interstitial O near the interface of SiO2 on Si(110), 4.8 Å into the amorphous SiO2 from interface 1, bonded to 2 Si at charge 0, bonded to 2 Si at charge -2 by HISS (remark: one site in one model; shallow levels aren't counted; the defect moves or rebonds away from this site; its depth differs with its charge) -> stable defect charge at E_F − E_V = 0, with E_V that of Si 0.00 e, thermodynamically stable charge state for E_F at the Si CBM -2 e
H interstitial near the interfaces of a Hf0.5Zr0.5O2/SiO2/Si(001) gate stack, 0.6 Å into amorphous SiO2 from interface 2, the first SiO2/Hf0.5Zr0.5O2 interface, bonded to 1 O at charge +1 and to 1 Hf at charge -1 by TASK (remark: one site in one model; shallow levels aren't counted; its depth differs with its charge) -> stable defect charge at E_F − E_V = 0, with E_V that of Si 1 e, thermodynamically stable charge state for E_F at the Si CBM -1 e
near-interface O vacancy in HfSiO4/Si(001), in amorphous HfSiO4, 7.1 Å from interface 1 (HfSiO4 on the top Si(001) surface), site bonded to 2 Hf and 1 Si by r2SCAN (remark: one site in one model; shallow levels aren't counted; a nearby site is lower; a lower state of another sort isn't counted; a lower structure may be missing) -> stable defect charge at E_F − E_V = 0, with E_V that of Si 2 e, thermodynamically stable charge state for E_F at the Si CBM 0.00 e